Calculated properties

## CsRb3H4Po4 [Imm2]
r2SCAN results
mean separation ⟨d⟩ between cesium and its 4 closest neighbors: 3.333 angstrom

## In3P2Bi [I-4m2], constrained to the In3P2Sb lattice
r2SCAN results
⟨dNN⟩: 2.613 angstrom
mean distance d_avg of the 4 nearest atoms from the Bi site: 2.818 angstrom

## Cd2Au3Si [R-3m]
PBEsol results
formation energy: -0.04 eV atom⁻¹

## MgIn2SnN4 [I-42m]
HSE06 results
calculated VBM–CBM gap: 1.34 eV